Simulation summary

| formula | symmetry | functional | remark | ΔE_mix vs. Ima2 PbHfO₃ and Ima2 SrHfO₃ [meV/atom] |
|---|---|---|---|---|
| SrPbHf2O6 | Cm | DFT-LDA | doubtful: it includes the strain energy of another functional's geometry | 4.537 |